{"formula": "Ta3O7F", "sg": "No. 35", "xc": "r2SCAN", "mean atomic volume [Å3/atom]": 12.1}
{"formula": "LiEu2N", "sg": "P-3m1", "xc": "r2SCAN", "mean atomic volume [Å3/atom]": 24.7}
{"formula": "YInAs2O8", "sg": "No. 119", "xc": "r2SCANh", "mean atomic volume [Å3/atom]": 12.5}
{"formula": "Nb3RuS6", "sg": "No. 182", "xc": "LDA", "mean atomic volume [Å3/atom]": 16.3}